Simulation summary

## a-Si:H with 10 at.% H (H<sub>12</sub>Si<sub>108</sub> model), reaction Si-H + HF → Si-F + H2 of one molecule with one Si-H bond, at one 1.5 Å bond picked for a low product, with the attacked Si bonded to 1 H and 3 Si, and the leaving H to 1 Si, in the product
r²SCAN+rVV10 results
remark: a learned potential made the glass
Si···F separation of the attacked centre and the guest molecule's F: 1.63 Å

## a-Ga-Zn-O (cation ratio Ga:Zn = 1:1), O atom (bonded to 1 Ga and 2 Zn; 3.38 Å from the defect) at an O vacancy holding one H (charge -1; as H on metal; the missing O was bonded to 2 Ga and 1 Zn; nearest metals Ga at 1.9 Å, Zn at 1.9 Å, Ga at 2.4 Å, Zn at 3.2 Å and Ga at 3.3 Å)
HSE06 on r²SCAN geometries results
remark: such values missed their lab check; a learned potential made the glass; metals trap two of the electrons, and in HSE06 such forms are almost never as stable as charge +1
¹⁷O quadrupole coupling C_Q (eQV_zz/h): 5.66 MHz

## polar Pca2₁ ZrO<sub>2</sub> containing B on 6.25% of cation sites together with compensating O-site vacancies on 1.56% of O sites, stress-free, one quasi-random Zr30B2O63 cell, uniform polarization reversal with oxygen crossing the cation planes, through Pbcm
HSE06 on r²SCAN+rVV10 geometries results
remark: not checked against measurements
energy barrier for polarization reversal: 132.7 meV per formula unit

## B2 RuAl
DFT-r2SCAN results
remark: not checked against measurements
ρ₀λ figure of merit in the constant-mean-free-path approximation: 5.57 ×10⁻¹⁶ Ω m²

## tetragonal HfO<sub>2</sub> (P42/nmc) whose cation sites are 12.5% La and 6.25% Ce and whose O sites are 3.12% vacant for charge compensation, stress-free, one quasi-random Hf26La4Ce2O62 cell
r²SCAN+rVV10 results
remark: the tetragonal cell is distorted, and is tetragonal only on average; the cell is held, and may deform if free
effective phonon frequency of the polar modes: 216 cm⁻¹

## aq. reaction producing SiFCl(NHSiH<sub>3</sub>)<sub>2</sub> + SiH<sub>3</sub>(NH<sub>2</sub>) from HCl + SiF(NHSiH<sub>3</sub>)<sub>3</sub>, undissociated molecules at 1 mol/L in pure water, no explicit solvent
ωB97M-V/SMD//B3LYP-D4 results
remark: checked against only a few measurements
change in Gibbs energy on reaction at 25 °C: -22.7 kJ/mol
change in electronic energy on reaction: -19.7 kJ/mol

## gas-phase reaction AgCp → Ag + Cp
ωB97M-V//PBE0-D3(BJ) results
remark: not checked against measurements
BDE at 298 K: 152.2 kJ/mol
G(products) − G(reactants) at 298 K and 1 bar: 115 kJ/mol
G(products) − G(reactants) at 500 K and 1 bar: 89 kJ/mol
G(products) − G(reactants) at 700 K and 1 bar: 63 kJ/mol

## amorphous InGaZnO4, In atom (bonded to 4 O and 2 H; to 5 O without the defect; 1.81 Å from the defect) at an O vacancy holding two H (charge 0; as two H on metals; the missing O was bonded to 3 In and 1 Zn; nearest metals In at 1.8 Å, Zn at 2.0 Å, In at 2.2 Å, In at 2.6 Å and Ga at 3.5 Å)
DFT-r2SCAN results
remark: not checked against measurements; a learned potential made the glass; includes a lasting rearrangement of the glass; with the core hole its sign may differ
initial-state In 1s core-level binding energy shift relative to the In average in the defect-free film: 0.35 eV
initial-state In 1s core-level shift (CLS) from the same atom's binding energy in the pristine structure: 0.21 eV